DFT results

According to HSE06, Cd4SSe3 (space group R3m) (+1% biaxial strain in the (0001) plane) has a minimum optical phonon frequency ω_min at the Γ point (imaginary modes negative) of 30.37 cm^-1. According to PBEsol, In3Sn2PbSb3 (space group R3, rhombohedral) has a N(E) within ~0.4 eV of EF of 0.395 states/eV per atom, a Hill-averaged shear modulus GH of 18.40 GPa, a VRH-averaged elastic modulus E of 48.22 GPa, a frequency of the highest optical mode at Γ in the computed cell of 132.1 cm^-1, an alloy formation enthalpy from the P3m1 parent compounds InSnSb and InPbSb of 2.406 meV per atom and a Poisson's ratio (Hill) of 0.310. According to HSE06, Sn2HfSiO6 (space group R3, rhombohedral) has a theoretical bandgap energy of 2.85 eV. At the HSE06 level, Y2AlInO6 (space group Cm) (-2% biaxial strain in the (100) plane) shows a theoretical lowest direct bandgap of 4.546 eV, a strain energy of 9.365 meV per atom and a mean in-plane stress (negative in compression) of -6.009 GPa. According to HSE06, LaAuSe2 (space group Pnnm) has a minimum optical phonon frequency ω_min at the Γ point (imaginary modes negative) of 26.82 cm^-1. According to HSE06, ordered Cd0.2Zn0.8Se0.8Te0.2 (space group R3m, rhombohedral) (biaxial ε∥ = -0.8%, (11-20) plane) has a theoretical bandgap energy of 0.67 eV. According to PBEsol, CaBiO3 (space group R3, rhombohedral) has a harmonic average of the effective mass of holes over crystal directions of 2.093 mₑ, a Hill-averaged shear modulus GH of 43.18 GPa, a VRH-averaged elastic modulus E of 113.0 GPa, a single-crystal elastic constant C11 of 175.2 GPa and a single-crystal elastic constant C12 of 94.36 GPa. According to PBEsol, CuScS2 (space group I-42d, tetragonal) (sheared by +2.25% between the [001] and [110] axes) has a static dielectric constant ε0 of 11.5.